complex of one oxygen vacancy and 2 hydrogen atoms near the a-Al2O3/a-InGa3Zn2O8 interface (0.3 Å into the a-InGa3Zn2O8 from interface 1) was studied in DFT-r2SCAN (remark: one site in one model; not checked against measurements), where its binding energy (positive if bound) relative to 2 free H atoms (charge +1 before and after) equals 3.38 eV and its binding energy (positive if bound) relative to 2 free H atoms (charge 0 before and after) equals 3.94 eV.
complex of one oxygen vacancy and 2 hydrogen atoms near the a-Al2O3/a-InGaZn4O7 interface (0.4 Å into the a-Al2O3 from interface 2) was studied in HISS (remark: one site in one model; includes a wider rearrangement of the stack; not checked against measurements), where its binding energy (positive if bound) relative to 2 free H atoms (charge 0 before and after) equals 4.80 eV.
complex of one oxygen vacancy and 2 hydrogen atoms near the a-SiO2/a-InGaZnO4 interface (3.3 Å into the a-InGaZnO4 from interface 1) was studied in HISS (remark: one site in one model; includes a wider rearrangement of the stack; a lower structure may be missing; not checked against measurements), where its binding energy (positive if bound) relative to 2 free H atoms (charge +2 before and after) equals 4.86 eV.
Within HISS, complex of one oxygen vacancy and 2 hydrogen atoms near the a-Al2O3/a-In3GaZn2O8 interface (0.4 Å into the a-Al2O3 from interface 1) (remark: one site in one model; a lower structure may be missing; the passivant doesn't stay bonded at the defect; not checked against measurements) is found to have a binding energy (positive if bound) relative to 2 free H atoms (Fermi level at the VBM of amorphous In3GaZn2O8) of 10.84 eV, a binding energy (positive if bound) relative to 2 free H atoms (Fermi level at mid-gap of amorphous In3GaZn2O8) of 7.65 eV and a binding energy (positive if bound) relative to 2 free H atoms (Fermi level at the CBM of amorphous In3GaZn2O8) of 4.46 eV.
Within HISS, complex of one oxygen vacancy and 2 hydrogen atoms near the a-Al2O3/a-InGaZnO4 interface (1.5 Å into the a-InGaZnO4 from interface 1) (remark: one site in one model; a nearby site is lower; a lower state of another sort isn't counted; a lower structure may be missing; the passivant doesn't stay bonded at the defect; includes a wider rearrangement of the stack; not checked against measurements) is found to have a binding energy (positive if bound) relative to 2 free H atoms (Fermi level at the VBM of amorphous InGaZnO4) of 12.13 eV and a binding energy (positive if bound) relative to 2 free H atoms (Fermi level at mid-gap of amorphous InGaZnO4) of 8.57 eV.
a Si vacancy with added 2 H near the interface of SiO2 on 4H-SiC(11-20) (2.3 Å into the 4H-SiC from interface 1) was studied in DFT-r2SCAN (remark: one site in one model; the defect moves or rebonds away from this site; a broken-symmetry spin state; not checked against measurements), where its binding energy (positive if bound) relative to 2 free H atoms (charge 0 before and after) equals 7.41 eV and its binding energy (positive if bound) relative to 2 free H atoms (Fermi level at the VBM of 4H-SiC) equals 5.18 eV.
complex of one oxygen vacancy and 2 hydrogen atoms near the a-HfO2/a-InGa3Zn2O8 interface (1.0 Å into the a-HfO2 from interface 1) was studied in HISS (remark: one site in one model; includes a wider rearrangement of the stack; a lower structure may be missing; the passivant doesn't stay bonded at the defect; not checked against measurements), where its binding energy (positive if bound) relative to 2 free H atoms (Fermi level at the VBM of amorphous InGa3Zn2O8) equals 11.69 eV and its binding energy (positive if bound) relative to 2 free H atoms (Fermi level at mid-gap of amorphous InGa3Zn2O8) equals 7.88 eV.
a Si vacancy with added 2 H near the interface of SiO2 on Si(001) (model 3) (located in Si, interface 1 at a distance of 3.4 Å) was studied in DFT-HSE06 (remark: one site in one model; includes a wider rearrangement of the stack; not checked against measurements), where its binding energy (positive if bound) relative to 2 free H atoms (charge -1 before and after) equals 5.74 eV, its binding energy (positive if bound) relative to 2 free H atoms (charge -2 before and after) equals 5.77 eV and its binding energy (positive if bound) relative to 2 free H atoms (Fermi level at the CBM of Si) equals 5.74 eV.
Within HISS, a Zn vacancy with added 2 H near the interface of amorphous HfO2 on amorphous InGaZn4O7 (2.2 Å into the a-InGaZn4O7 from interface 1) (remark: one site in one model; the defect moves or rebonds away from this site; includes a wider rearrangement of the stack; the passivant doesn't stay bonded at the defect; not checked against measurements) is found to have a binding energy (positive if bound) relative to 2 free H atoms (charge +2 before and after) of 9.16 eV, a binding energy (positive if bound) relative to 2 free H atoms (Fermi level at the VBM of amorphous InGaZn4O7) of 12.19 eV and a binding energy (positive if bound) relative to 2 free H atoms (Fermi level at mid-gap of amorphous InGaZn4O7) of 9.48 eV.
Within DFT-HSE06, a Si vacancy with added 2 H near the interface of Si3N4 on Si(001) (located in Si, interface 1 at a distance of 3.8 Å) (remark: one site in one model; includes a wider rearrangement of the stack; not checked against measurements) is found to have a binding energy (positive if bound) relative to 2 free H atoms (charge +2 before and after) of 5.79 eV and a binding energy (positive if bound) relative to 2 free H atoms (Fermi level at the VBM of Si) of 5.79 eV.